DFT results

* monoclinic Al$_3$GaSn$_4$Te$_4$ (aluminum gallium tin telluride) (space group Pm): rVV10 bulk modulus K 27 GPa
* tetragonal La$_2$MoO$_6$ (lanthanum molybdenum oxide) (space group I4$_1$/acd), point defect $\mathrm{Cu_{Mo}}$, 1 of 4 replaced: DFT-r2SCAN substitutional energy 11.58 eV
* triclinic trinickel boride (Ni$_3$B) (space group P1), point defect $\mathrm{Cu_{Ni}}$ (next to 3 B and 10 Ni), 1 of 24 replaced: DFT-HSE06 (remark: doubtful: it includes the strain energy of another functional's geometry) substitutional energy 0.24 eV
* CsSnS$_3$ (cesium tin sulfide), (110) thin film, approximately 7 Å thick, with O on the outermost S sites: TM calculated band gap 2.29 eV